| compound | space group | system | method | remark | result |
|---|---|---|---|---|---|
| C on O's site near the interface of amorphous HfO2 on amorphous In3GaZn2O8 | - | 0.5 Å into the amorphous In3GaZn2O8 from interface 1 | DFT-r2SCAN | one site in one model; one charge is only metastable; includes a wider rearrangement of the stack; the same calculation in HSE06 missed its lab check | defect level (+2/+1) above EV of a-In₃GaZn₂O₈ 2.56 eV |
| a parallel bilayer of Bi2SeTe2 in AbCaB BcAbC stacking | - | sites lettered from the bottom, anions in capitals | rev-vdW-DF2 | not checked against measurements; sensitive to the choice of valence shells | energy relative to AbCaB CaBcA stacking 140.57 meV per unit cell; interlayer spacing d (between the facing atomic planes) 3.877 Å |
| amorphous In-Ga oxide (In:Ga = 1:1) | - | In atom (bonded to 5 O; to 6 O without the defect; 2.51 Å from the defect) at an O vacancy (charge +2; the missing O was bonded to 2 In and 2 Ga; nearest metals Ga at 2.0 Å, Ga at 2.1 Å, In at 2.4 Å, In at 2.5 Å and Ga at 3.2 Å) | HSE06 on r2SCAN geometries | such values missed their lab check, which had only other elements; a learned potential made the glass | ¹¹⁵In quadrupole coupling C_Q (eQV_zz/h) 161 MHz |
| α-quartz SiO2 | P3221 | C on O's site next to Hf on Si's site, in its lowest form at each charge | DFT-r2SCAN | depends on the cell's size; the supercell may bias an open shell's anisotropy; not checked against measurements | dΔE_f/dε for (001) in-plane biaxial strain (positive in tension), q = +1, εF = 0 at the VBM -119 meV/%; lowest slope of formation energy vs. tensile strain among defect orientations, uniaxial stress along [100], charge +1, Fermi level at the valence band maximum -156 meV/%; maximum strain derivative of the defect formation energy over orientations, uniaxial tension along [100], charge state +1, Fermi level at the VBM 46 meV/% |
| freestanding (001)-oriented monoclinic HfO₂ (P21/c) thin film with a thickness of 6 cation layers | - | (2×1) slab cell, clean, 1 Al-for-Hf and 1 F-for-O substitutions per 53 Å² surface unit cell, dopants in the surface cation plane | one-shot HSE06 on r2SCAN+rVV10 orbitals and geometries | not checked against measurements; includes a lasting rearrangement of the host; the k-mesh can miss a band edge | dopant-side surface ionization potential 8.78 eV; ionization energy (IE) on the side opposite the dopants 8.17 eV; electron affinity Eea of the film face nearer the dopant atoms 3.39 eV; depth of the conduction band minimum below the vacuum level of the far face 2.78 eV; calculated band gap (counting any surface states) 5.39 eV |
| sixfold-coordinated site on ScF₃(100) | - | reaction Sc* + 3 F* + 2 PMe3(g) → Sc vacancy + ScF3(PMe3)2(g) at a top Sc atom (originally bonded to 6 F), cell area 1.62 nm² | r2SCAN+rVV10 | not checked against measurements; includes a rearrangement of the surface; the vacancy's form may be peculiar to r2SCAN+rVV10 | overall reaction energy, normalised to the number of atoms removed 2.34 eV |
| copper | Fm3̄m | ordered alloy with tungsten at a site fraction x = 1/16 on the copper sublattice, charge-neutral Cu₁₅W supercell (Im-3m) under uniaxial tensile stress along [110] | DFT-r2SCAN | - | true tensile stress σ at ε = 1% 1.30 GPa; true tensile stress σ at ε = 2.5% 2.90 GPa; true tensile stress σ at ε = 5% 4.41 GPa; true tensile stress σ at ε = 6.2% 4.65 GPa; true tensile stress σ at ε = 6.9% 4.70 GPa; true tensile stress σ at ε = 7.5% 4.67 GPa |
| α-Al2O3 | R-3c | Ca on Al's site, charge +2, spin 3/2, about C3 symmetry, nucleus: Al with 6 O at 1.80 to 2.04 Å, 2.0 Å from the atom with the most spin, mean of 3 alike | DFT-HSE06 | the ground state is unsure | ²⁷Al CQ 5.35 MHz; EFG asymmetry parameter η 0.27; spin-up minus spin-down electron count in the atom's Voronoi cell -0.007 electrons; net s-electron spin within the atom's projector augmented-wave sphere -0.002 electrons; local p-channel spin population (PAW-sphere projection) -0.003 electrons; Nd↑ − Nd↓ in the atom's PAW sphere -0.002 electrons |